First-principles data

aqueous Si–O hydrolysis (cluster: SiF₃-OSi(OH)₃, model for: SiO₂, reagent: H2O, assisting species: H₃PO₄), plus 3 explicit H2O, etchant conc. 1 M, proceeding associatively on a path other than the lowest found by PBE0-D3(BJ)/SMD//B3LYP-D4 (remark: this method missed its lab check; rough, as a constrained structure stands in for a saddle) → activation free energy at 25 °C (largest rise from the reactants or any earlier minimum) 44.3 kJ/mol